YLuGe2O7 [C2] by r2SCAN meta-GGA (remark: doubtful) -> orientationally averaged effective hole mass (harmonic average) 2.265 mₑ
InGaSe2, 2D form by PBEsol+D3 (remark: doubtful) -> orientationally averaged effective hole mass (harmonic average) 2.815 mₑ
Au2WS4 [P-42m] by DFT (PBE) -> orientationally averaged effective hole mass (harmonic average) 0.671 mₑ
α-cristobalite GeO2 [P41212] by DFT (PBEsol) -> orientationally averaged effective hole mass (harmonic average) 2.857 mₑ
CuAgZn4In2Se8 [Amm2] by optB88-vdW -> orientationally averaged effective hole mass (harmonic average) 0.120 mₑ
Ga2TeSe [P6_3mc], 2D form, 3 ML by DFT-LDA -> orientationally averaged effective hole mass (harmonic average) 1.648 mₑ
HfPtSSe3 [Cm], 2D form, 2 ML by PBE+D3(BJ) -> orientationally averaged effective hole mass (harmonic average) 0.422 mₑ
NaLaHfZrO6 [I-4] by r2SCAN meta-GGA -> orientationally averaged effective hole mass (harmonic average) 1.225 mₑ
Mg2GaAl3O8 [R-3m] by DFT (PBEsol) (remark: doubtful) -> orientationally averaged effective hole mass (harmonic average) 2.180 mₑ
HgZn4S5 [R3m] by PBEsol+D3(BJ) -> orientationally averaged effective hole mass (harmonic average) 0.468 mₑ
2H-WSSe, 2D form, 3 ML by PBE+D3(BJ) -> orientationally averaged effective hole mass (harmonic average) 1.005 mₑ
Mg3ZnGe2O8 [P-3m1] by mBJ (remark: doubtful) -> orientationally averaged effective hole mass (harmonic average) 1.950 mₑ
3R-molybdenum diselenide, 2D form, 1 ML by optB88-vdW -> orientationally averaged effective hole mass (harmonic average) 0.670 mₑ
InAlSTe [C2] by DFT (PBE) (remark: doubtful) -> orientationally averaged effective hole mass (harmonic average) 0.522 mₑ
Sb4Se3Te3 [Pm] by r2SCAN+D4 (remark: doubtful: the gap is so narrow that the bands may be inverted) -> orientationally averaged effective hole mass (harmonic average) 0.064 mₑ
LiAgCl2 [Pmmn] by DFT (PBE) -> orientationally averaged effective hole mass (harmonic average) 1.078 mₑ